{"compound": "TiMoInC", "space_group": "No. 186", "method": "r²SCAN", "near-Fermi-level density of states (DOS, window half-width ≈ 0.2 eV) [states/eV per atom]": 0.391}
{"compound": "NbNi₂", "space_group": "No. 191", "system": "keeping the MoNi₂ lattice", "method": "r²SCAN", "average distance from each atom to its closest neighbor [Å]": 2.404, "mean distance between the niobium site and the 14 closest atoms [Å]": 2.643}
{"compound": "K₄CdAs₂", "space_group": "No. 166", "method": "GGA-PBEsol", "electron band mass [m_0]": 0.23}
{"compound": "AlSeCl₇", "space_group": "No. 1", "system": "at 2 GPa", "method": "vdW-DF3-opt1", "calculated band gap [eV]": 2.85}
{"compound": "HfMo4Se10", "space_group": "P-3m1", "method": "r2SCAN+rVV10", "remark": "without LO-TO splitting", "highest-frequency Γ mode without LO–TO splitting [cm⁻¹]": 299}
{"compound": "In4AlGaN6", "space_group": "Pm", "method": "GFN1-xTB (tight binding)", "V/N [Å3/atom]": 15.5}
{"compound": "Sr₂PdAl₂Ga", "space_group": "No. 187", "method": "r²SCAN", "formation energy [eV per atom]": -0.52}
{"compound": "MoS₃", "space_group": "No. 62", "method": "DSH", "calculated band gap [eV]": 1.60}